Calculated properties

With DFT (PBEsol), we obtain for LaCuOSe [P4/nmm] (-1.5% biaxial strain in the (110) plane) a CBM effective mass of 0.54 m_0.
With DFT (PBE), we obtain for Ge3Si3N8 [R3] a CBM effective mass of 0.34 m_0.
Calculations on trigonal Se (uniaxial [11-20] strain of -0.75%) with r2SCAN+rVV10 (remark: doubtful: it relaxed to a cell whose proportions differ from the given one's by over 8%) yield a CBM effective mass of 0.20 m_0.
Experiment gives unstrained ZnS (phase not stated) an electron mass of 0.28 m_e (300 K). Calculations on 18R-ZnS (uniaxial [0001] strain of -0.5%) with DFT (PBEsol) yield a CBM effective mass of 0.17 m_0.
Calculations on CSi3O8 [Cmmm] with WC yield a CBM effective mass of 0.51 m_0.
With DFT (PBE), we obtain for ordered Ge<sub>0.5</sub>Si<sub>0.5</sub>O<sub>2</sub> [C222<sub>1</sub>] (uniaxial [001] strain of +2%, laterally clamped) a CBM effective mass of 0.53 m_0.
In experiments on ZnSe (F-43m), the electron mass is 0.141 m_e (cyclotron mass at 117 meV photon energy, cyclotron resonance). Calculations on zinc-blende ZnSe [F-43m] with DFT (PBEsol) yield a CBM effective mass of 0.09 m_0.
With DFT (PBE), we obtain for HfSnGe2O8 [I-4] a CBM effective mass of 0.29 m_0.
Calculations on BaSr<sub>2</sub>Sn<sub>3</sub>O<sub>9</sub> [P4/mmm] ((001)-plane biaxial strain: -0.8%) with DFT (PBEsol) yield a CBM effective mass of 0.19 m_0.
With PBE+D3, we obtain for ordered Sb<sub>2</sub>Se<sub>1.5</sub>Te<sub>1.5</sub> [Pmn2<sub>1</sub>] (remark: doubtful: the k-points may have missed a band edge, or a crossing of bands) a CBM effective mass of 0.17 m_0.
Calculations on ScYAl<sub>2</sub>O<sub>6</sub> [P4/mmm] with r2SCAN meta-GGA yield a CBM effective mass of 0.77 m_0.
Calculations on GeSi2N4 [Pm] (+1% uniaxial strain along [100]) with DFT (PBE) yield a CBM effective mass of 0.40 m_0.
With r2SCAN+D3(BJ), we obtain for MgSn<sub>3</sub>O<sub>4</sub> [Pmm2] a CBM effective mass of 0.41 m_0.
With DFT (PBEsol), we obtain for K<sub>4</sub>SnS<sub>4</sub> [P-43m] a CBM effective mass of 0.41 m_0.
Calculations on KLaO<sub>2</sub> [R-3m] ((10-10)-plane biaxial strain: +2.4%) with DFT (PBE) yield a CBM effective mass of 0.48 m_0.
Calculations on Ca<sub>2</sub>BiNbO<sub>6</sub> [Amm2] with r2SCAN meta-GGA yield a CBM effective mass of 0.82 m_0.
With DFT (PBE), we obtain for ordered SrZr<sub>0.5</sub>Ti<sub>0.5</sub>O<sub>3</sub> [I4/m] (remark: doubtful) a CBM effective mass of 0.79 m_0.
Calculations on ordered Sn<sub>0.5</sub>Ge<sub>0.5</sub>Se [Pmn2<sub>1</sub>] with DFT-LDA (remark: doubtful) yield a CBM effective mass of 0.18 m_0.
Calculations on fluorite ZrO<sub>2</sub> (at 9 GPa) with DFT (PBEsol) yield a CBM effective mass of 0.73 m_0.
With DFT (PBE), we obtain for ordered Sn<sub>0.75</sub>Si<sub>0.25</sub>C [P-43m] (+1% biaxial strain in (001), no Poisson relaxation) (remark: doubtful: the k-points may have missed a band edge, or a crossing of bands) a CBM effective mass of 0.44 m_0.
Calculations on BaPbN<sub>2</sub>C<sub>2</sub>S<sub>2</sub>Cl<sub>2</sub> [Pm] (uniaxial [010] strain of -2.4%) with WC yield a CBM effective mass of 0.84 m_0.
With DFT (PBEsol), we obtain for BaBPF<sub>10</sub> [P-62m] a CBM effective mass of 0.71 m_0.
With GLLB-SC, we obtain for ordered In<sub>0.5</sub>Ga<sub>0.5</sub>N [Cm] (uniaxial [100] strain of +0.8%) a CBM effective mass of 0.09 m_0.
In the lab, SnO2 (P42/mnm) shows an electron mass of 0.3 m_e (density-of-states). With DFT (PBE), we obtain for SnO<sub>2</sub> [Cc] a CBM effective mass of 0.50 m_0.
With PBE+U, we obtain for CdZnV<sub>2</sub>O<sub>7</sub> [C2] (remark: doubtful) a CBM effective mass of 1.67 m_0.
With DFT (PBE), we obtain for ordered Cd<sub>0.5</sub>Mg<sub>0.5</sub>Te [P-4m2] a CBM effective mass of 0.12 m_0.
Calculations on La2LuAlO6 [R-3] with DFT-LDA (remark: doubtful) yield a CBM effective mass of 2.70 m_0.
Calculations on orthorhombic ZnGeN2 [Pna21] with DFT (PBE) yield a CBM effective mass of 0.17 m_0.
With DFT (PBE), we obtain for LiAlH<sub>4</sub> [I4<sub>1</sub>/a] (uniaxial [001] strain of +2%) a CBM effective mass of 0.48 m_0.
With DFT (PBE), we obtain for TiSnS4 [P-3m1] a CBM effective mass of 0.67 m_0.
Calculations on ZrSn<sub>2</sub>N<sub>4</sub> [Pm] with r2SCAN+D3(BJ)-ATM yield a CBM effective mass of 0.24 m_0.
Calculations on ordered HfSnSe<sub>0.5</sub>S<sub>3.5</sub> [P1] with DFT (PBE) (remark: doubtful: the gap is so narrow that the bands may be inverted) yield a CBM effective mass of 0.47 m_0.